chalcopyrite BeSnP2 (100) by r²SCAN+rVV10 -> ionization potential (IP) 5.5 eV